Task: estimate the r²SCAN with a full core hole result for an O atom (neighbours Zn at 1.93 Å (which has 4 O), Zn at 2.01 Å (5 O), Zn at 2.10 Å (4 O), In at 2.14 Å (5 O); 2.03 Å from the defect) at an O vacancy (charge +2; the missing O was bonded to 2 In and 2 Zn; nearest metals In at 2.4 Å, In at 2.4 Å, Zn at 2.5 Å, Zn at 2.5 Å and Zn at 2.8 Å) in a-InZnO (In:Zn = 1:2) (1 eV broadening, energy scale calibrated to ZnO's measured peak) (remark: not checked against measurements; a learned potential made the glass; includes a lasting rearrangement of the glass).
Answer: peak cross-section of the O K-edge absorption (1st of 2 peaks) 1.08 Mb and peak cross-section of the O K-edge absorption (2nd of 2 peaks) 0.97 Mb

Q: What does LAK with a full core hole on r²SCAN geometries give for an O atom (neighbours Ga at 1.87 Å (which has 5 O), Zn at 1.93 Å (4 O), Zn at 2.00 Å (3 O); 3.2 Å from the defect) at an O vacancy (charge 0; the missing O was bonded to 1 Ga and 3 Zn; nearest metals Zn at 1.6 Å, Zn at 1.6 Å, Zn at 1.9 Å, Ga at 2.2 Å and Ga at 3.2 Å) in a-GaZnO (Ga:Zn = 1:1) (1 eV broadening, energy scale calibrated to ZnO's measured peak) (remark: not checked against measurements; a learned potential made the glass)?
A: The peak cross-section of the O K-edge absorption (1st of 3 peaks) is 0.86 Mb, the peak cross-section of the O K-edge absorption (2nd of 3 peaks) is 0.96 Mb and the peak cross-section of the O K-edge absorption (3rd of 3 peaks) is 0.52 Mb.

Task: estimate the r²SCAN with half a core hole result for an O atom (neighbours Zn at 1.92 Å (which has 4 O), Zn at 2.00 Å (4 O), In at 2.21 Å (5 O), In at 2.23 Å (6 O)) in InGaZnO4 (amorphous, low density, 5.24 g/cm³) (defect-free, quenched sample 5, 1 eV broadening, energy scale calibrated to ZnO's measured peak) (remark: not checked against measurements; a learned potential made the glass).
Answer: peak cross-section of the O K-edge absorption (1st of 2 peaks) 1.07 Mb and peak cross-section of the O K-edge absorption (2nd of 2 peaks) 0.94 Mb

Q: What does r²SCAN with half a core hole give for an O atom (neighbours Ga at 1.86 Å (which has 4 O), Ga at 1.87 Å (4 O), In at 2.10 Å (4 O)) in amorphous In-Ga oxide (In:Ga = 1:2) (defect-free, quenched sample 7, 1 eV broadening, energy scale calibrated to ZnO's measured peak) (remark: not checked against measurements; a learned potential made the glass)?
A: The peak cross-section of the O K-edge absorption (1st of 3 peaks) is 1.14 Mb, the peak cross-section of the O K-edge absorption (2nd of 3 peaks) is 1.45 Mb and the peak cross-section of the O K-edge absorption (3rd of 3 peaks) is 0.71 Mb.

Task: estimate the LAK with a full core hole on r²SCAN geometries result for an O atom (of a hydroxyl; neighbours Ga at 1.95 Å (which has 5 O), Ga at 2.03 Å (6 O), In at 2.32 Å (5 O); H at 0.994 Å; 0.99 Å from the defect) at interstitial H (charge +1; as a hydroxyl; nearest metals Ga at 2.5 Å, Ga at 2.6 Å, Ga at 2.6 Å, In at 2.8 Å and In at 2.9 Å) in a-InGaO (In:Ga = 2:1) (1 eV broadening, energy scale calibrated to ZnO's measured peak) (remark: not checked against measurements; a learned potential made the glass).
Answer: peak cross-section of the O K-edge absorption (1st of 3 peaks) 1.28 Mb, peak cross-section of the O K-edge absorption (2nd of 3 peaks) 1.00 Mb and peak cross-section of the O K-edge absorption (3rd of 3 peaks) 0.99 Mb

Q: What does r²SCAN with half a core hole give for an O atom (neighbours Ga at 1.86 Å (which has 4 O), In at 2.16 Å (5 O), In at 2.46 Å (6 O); 2.06 Å from the defect) at an O vacancy (charge +2; the missing O was bonded to 2 In and 1 Ga; nearest metals Ga at 2.1 Å, In at 2.4 Å, In at 2.4 Å, In at 3.5 Å and Ga at 3.7 Å) in amorphous mixed oxide of indium, gallium and zinc in the atomic proportions 3:2:1 (1 eV broadening, energy scale calibrated to ZnO's measured peak) (remark: not checked against measurements; a learned potential made the glass)?
A: The peak cross-section of the O K-edge absorption (the only peak) is 1.19 Mb.

Q: What does LAK with a full core hole on r²SCAN geometries give for an O atom (neighbours Ga at 1.80 Å (which has 4 O), Zn at 2.02 Å (5 O), In at 2.05 Å (5 O)) in amorphous mixed oxide of indium, gallium and zinc in the atomic proportions 4:2:3 (defect-free, quenched sample 5, 1 eV broadening, energy scale calibrated to ZnO's measured peak) (remark: not checked against measurements; a learned potential made the glass)?
A: The peak cross-section of the O K-edge absorption (1st of 4 peaks) is 0.65 Mb, the peak cross-section of the O K-edge absorption (2nd of 4 peaks) is 0.66 Mb, the peak cross-section of the O K-edge absorption (3rd of 4 peaks) is 0.83 Mb and the peak cross-section of the O K-edge absorption (4th of 4 peaks) is 0.70 Mb.

Q: What does r²SCAN with a full core hole give for the mean spectrum of 8 random O atoms in amorphous mixed oxide of indium, gallium and zinc in the atomic proportions 1:4:1 (defect-free, quenched sample 7, 1 eV broadening, energy scale calibrated to ZnO's measured peak) (remark: not checked against measurements; a learned potential made the glass)?
A: The peak cross-section of the O K-edge absorption (the only peak) is 0.96 Mb.

Task: estimate the LAK with a full core hole on r²SCAN geometries result for an O atom (neighbours Ga at 1.87 Å (which has 4 O), Zn at 1.96 Å (4 O), In at 2.21 Å (6 O), In at 2.59 Å (6 O)) in amorphous mixed oxide of indium, gallium and zinc in the atomic proportions 2:1:1 (defect-free, quenched sample 7, 1 eV broadening, energy scale calibrated to ZnO's measured peak) (remark: not checked against measurements; a learned potential made the glass).
Answer: peak cross-section of the O K-edge absorption (1st of 3 peaks) 0.99 Mb, peak cross-section of the O K-edge absorption (2nd of 3 peaks) 0.80 Mb and peak cross-section of the O K-edge absorption (3rd of 3 peaks) 0.83 Mb

Task: estimate the r²SCAN with half a core hole result for an O atom (neighbours Ga at 1.83 Å (which has 4 O), In at 2.12 Å (4 O), In at 2.13 Å (4 O); 2.69 Å from the defect) at an O vacancy (charge 0; the missing O was bonded to 3 In; nearest metals In at 1.4 Å, In at 2.1 Å, In at 2.2 Å, Ga at 3.1 Å and Zn at 3.3 Å) in amorphous mixed oxide of indium, gallium and zinc in the atomic proportions 2:3:1 (1 eV broadening, energy scale calibrated to ZnO's measured peak) (remark: not checked against measurements; a learned potential made the glass).
Answer: peak cross-section of the O K-edge absorption (1st of 2 peaks) 0.56 Mb and peak cross-section of the O K-edge absorption (2nd of 2 peaks) 1.05 Mb

Task: estimate the r²SCAN with a full core hole result for the mean spectrum of 8 random O atoms in amorphous mixed oxide of indium, gallium and zinc in the atomic proportions 3:1:1 (defect-free, quenched sample 7, 1 eV broadening, energy scale calibrated to ZnO's measured peak) (remark: not checked against measurements; a learned potential made the glass).
Answer: peak cross-section of the O K-edge absorption (the only peak) 0.98 Mb

Q: What does r²SCAN with a full core hole give for an O atom (neighbours Ga at 1.79 Å (which has 4 O), Zn at 1.94 Å (5 O), Ga at 1.97 Å (6 O)) in a-GaZnO (Ga:Zn = 5:1) (defect-free, quenched sample 3, 1 eV broadening, energy scale calibrated to ZnO's measured peak) (remark: not checked against measurements; a learned potential made the glass)?
A: The peak cross-section of the O K-edge absorption (1st of 4 peaks) is 1.06 Mb, the peak cross-section of the O K-edge absorption (2nd of 4 peaks) is 0.88 Mb, the peak cross-section of the O K-edge absorption (3rd of 4 peaks) is 0.62 Mb and the peak cross-section of the O K-edge absorption (4th of 4 peaks) is 0.46 Mb.

Task: estimate the r²SCAN with a full core hole result for an O atom (of a hydroxyl; neighbours In at 2.10 Å (which has 4 O), In at 2.29 Å (6 O), In at 2.38 Å (6 O); H at 1.002 Å; 1.0 Å from the defect) at interstitial H (charge +1; as a hydroxyl; nearest metals In at 2.5 Å, In at 2.7 Å, In at 2.8 Å, In at 2.8 Å and In at 2.9 Å) in amorphous In-Zn oxide (In:Zn = 5:1) (1 eV broadening, energy scale calibrated to ZnO's measured peak) (remark: not checked against measurements; a learned potential made the glass).
Answer: peak cross-section of the O K-edge absorption (1st of 2 peaks) 0.73 Mb and peak cross-section of the O K-edge absorption (2nd of 2 peaks) 1.48 Mb

Q: What does r²SCAN with half a core hole give for an O atom (neighbours Zn at 1.89 Å (which has 4 O), Zn at 1.89 Å (4 O), In at 2.02 Å (5 O)) in amorphous mixed oxide of indium, gallium and zinc in the atomic proportions 1:3:6 (defect-free, quenched sample 7, 1 eV broadening, energy scale calibrated to ZnO's measured peak) (remark: not checked against measurements; a learned potential made the glass)?
A: The peak cross-section of the O K-edge absorption (1st of 2 peaks) is 1.39 Mb and the peak cross-section of the O K-edge absorption (2nd of 2 peaks) is 0.68 Mb.

Task: estimate the r²SCAN with half a core hole result for an O atom (neighbours Ga at 1.78 Å (which has 5 O), Ga at 1.78 Å (4 O); 3.88 Å from the defect) at an O vacancy (charge 0; the missing O was bonded to 2 In and 2 Ga; nearest metals Ga at 1.0 Å, Ga at 2.2 Å, In at 2.2 Å, In at 2.8 Å and Ga at 3.2 Å) in a-InGaO (In:Ga = 1:5) (1 eV broadening, energy scale calibrated to ZnO's measured peak) (remark: not checked against measurements; a learned potential made the glass).
Answer: peak cross-section of the O K-edge absorption (1st of 3 peaks) 0.98 Mb, peak cross-section of the O K-edge absorption (2nd of 3 peaks) 1.12 Mb and peak cross-section of the O K-edge absorption (3rd of 3 peaks) 0.53 Mb

Task: estimate the LAK with a full core hole on r²SCAN geometries result for an O atom (neighbours Zn at 2.06 Å (which has 4 O), In at 2.13 Å (5 O), In at 2.13 Å (5 O), In at 2.19 Å (6 O)) in amorphous mixed oxide of indium, gallium and zinc in the atomic proportions 2:2:1 (defect-free, quenched sample 5, 1 eV broadening, energy scale calibrated to ZnO's measured peak) (remark: not checked against measurements; a learned potential made the glass).
Answer: peak cross-section of the O K-edge absorption (1st of 2 peaks) 1.13 Mb and peak cross-section of the O K-edge absorption (2nd of 2 peaks) 0.82 Mb

Q: What does r²SCAN with a full core hole give for an O atom (of a hydroxyl; neighbours Zn at 2.14 Å (which has 5 O), In at 2.17 Å (6 O), In at 2.22 Å (6 O); H at 0.980 Å; 0.98 Å from the defect) at interstitial H (charge +1; as a hydroxyl; nearest metals In at 2.6 Å, In at 2.6 Å, Zn at 2.7 Å, Zn at 2.8 Å and Zn at 3.0 Å) in a-InZnO (In:Zn = 2:1) (1 eV broadening, energy scale calibrated to ZnO's measured peak) (remark: not checked against measurements; a learned potential made the glass; includes a lasting rearrangement of the glass)?
A: The peak cross-section of the O K-edge absorption (1st of 2 peaks) is 1.43 Mb and the peak cross-section of the O K-edge absorption (2nd of 2 peaks) is 0.82 Mb.